Calculated properties

## Sc5O7 (C2/m)
r2SCAN results
density: 4.27 g cm⁻³
energy above the convex hull of competing phases: 57 meV/atom
cohesive energy: 7.03 eV per atom
electronic DOS g(EF): 0.12 per eV per atom

## La2AsI2 (P-3m1)
rev-vdW-DF2 results
density: 5.59 g cm⁻³
energy above the convex hull of competing phases: -32 meV/atom
electronic DOS g(EF): 0.38 per eV per atom